When the reaction Ru(dmbd)(CO)3 → RuC9H10O3(NH2)* (in which the surface's Si-N bond parts, with what it took from the surface in brackets; Ru(dmbd)(CO)3 = tricarbonyl(2,3-dimethylbutadiene)ruthenium) at a full inhibitor layer of acetic acid (bound by AcOH + NH2* → C2H3O2* + NH3; 4.3 per nm²) on a-Si<sub>3</sub>N<sub>4</sub> surface bearing 4.3 NH<sub>2</sub> groups and 4.3 NH groups per nm² (in-plane cell area 1.16 nm²) is calculated with r2SCAN+rVV10 (remark: one patch of a glass that a learned potential made; the slab has a lower form), the reacting O–Si bond distance at the saddle point is 2.15 Å, the reacting C–N bond distance at the saddle point is 1.49 Å and the reacting Si–N bond distance at the saddle point is 1.94 Å.